DFT (PBEsol) gives a neutral vacancy on the N sublattice (next to 1 Al and 3 Sc) in trigonal AlInSc2N4 (P3m1, No. 156) (32 atoms per supercell) (remark: doubtful) a net spin magnetisation per cell of 0.333 μ_B and a maximum site-projected spin moment of 0.047 μ_B.
DFT (PBE) gives substitutional In on the Sn site in tetragonal ordered Sn0.5Ge0.5Se2 (I-4, No. 82) (1/5 substitution) a net spin magnetisation per cell of 0.925 μ_B and a maximum site-projected spin moment of 0.074 μ_B.
vdW-DF-C09 predicts that substitutional Ga on the Si site in spinel dimagnesium silicate (25% Ga substitution) has a net spin magnetisation per cell of 1 μ_B and a maximum site-projected spin moment of 0.155 μ_B.
HSE06 hybrid DFT predicts that a neutral vacancy on the O sublattice (site 3 of 6) in monoclinic Mn2CaSi4O12 (C2, No. 5) (38 atoms per supercell) has a net spin magnetisation per cell of 16 μ_B and a maximum site-projected spin moment of 3.876 μ_B.
r2SCAN meta-GGA predicts that substitutional Si on the P site (site 1 of 2) in orthorhombic Al5P2As2Sb (Imm2, No. 44) (1/6 substitution) (remark: doubtful: the moment doesn't fit the electron count, so bands are partly filled on this k-mesh) has a net spin magnetisation per cell of 0.500 μ_B and a maximum site-projected spin moment of 0.065 μ_B.
HSEsol gives V substituting for W (site 1 of 3) in W3MoO12 (P4) (1 in 6) (remark: doubtful) a net spin magnetisation per cell of 0.500 μ_B and a maximum site-projected spin moment of 0.080 μ_B.
PBE+D3(BJ) gives a neutral vacancy on the Sn sublattice in a sheet of stannic selenide (SnSe2) (36 atoms per supercell) a net spin magnetisation per cell of 4 μ_B and a maximum site-projected spin moment of 0.553 μ_B.
r2SCAN meta-GGA predicts that a neutral Zn antisite on the Sn site (site 2 of 2) in rhombohedral Sn2ZnMgO6 (R3, No. 146) (40 atoms per supercell) has a net spin magnetisation per cell of 2 μ_B and a maximum site-projected spin moment of 0.228 μ_B.